Simulation summary

Formula & System & Theory & Remark & Segregation energy from the same defect in bulk Si (negative if bound) [eV] \\
\hline
diffusion of the pair of substitutional As and a vacancy on Si sites along the Σ19 (331)[1-10] symmetric tilt grain boundary in diamond-cubic Si & charge state of the defect: 0 & DFT-PBEsol & not checked against measurements & -0.93 \\